Si(111) with one H bonded to every outermost Si atom, etch step (*Si)Si(OH)3 + HF(g) → *SiH + SiF(OH)3(g) (HF breaking the last Si-Si back bond; once the site has reacted with 2 H2O), lateral cell area of 1.15 nm²
functional: ωB97M-V//r2SCAN+rVV10 with a CCSD(T) cluster correction
remark: not checked against measurements
adsorption energy before reaction (negative if bound): -0.47 eV
reaction energy (from the separated reactants to the separated products): -1.80 eV
reaction energy (from the separated reactants to the adsorbed products, before desorption): -2.21 eV
desorption energy of the gaseous product: 0.41 eV

hydroxylated α-cristobalite SiO2(101) (4.9 OH/nm², single silanols), etch step (*O)2SiF2 + HCOOH(g) → (*O)SiF2(OCHO) + *OH (HCOOH breaking the Si-O back bond; once the site has reacted with 1 HF), periodic slab with a lateral area of 1.63 nm²
functional: HSE06-D3(BJ)//r2SCAN+rVV10 with a CCSD(T) cluster correction
remark: not checked against measurements
adsorption energy before reaction (negative if bound): -0.64 eV
reaction energy (from the separated reactants to the product): 0.14 eV